Calculated properties

Crystal; Space group; Method; Remark; Result
W4SeS3Te4; Cm, No. 8; SCAN; doubtful: it includes the strain energy of another functional's geometry; energy of mixing from WSeTe and WSTe in the Pm structure 1.981 meV/atom
BaSr3ZnAu; Pmm2, No. 25; MACE-MPA-0 (machine-learned potential); -; formation energy -0.3 eV per atom